| Compound | System | Theory | Hirshfeld charge on the Pt atom [e] | Least positive Hirshfeld charge on one methyl ligand [e] | Most positive Hirshfeld charge on one methyl ligand [e] | Hirshfeld charge on the trimethylphosphine ligand [e] | Hirshfeld spin population on the Pt atom | Lowest Hirshfeld spin population on one methyl ligand |
|---|---|---|---|---|---|---|---|---|
| gaseous PtMe2(PMe3)⁻ | doublet, anion of: dimethyl(trimethylphosphine)platinum | ωB97X-D3(BJ) | -0.10 | -0.42 | -0.34 | -0.14 | 0.59 | 0.07 |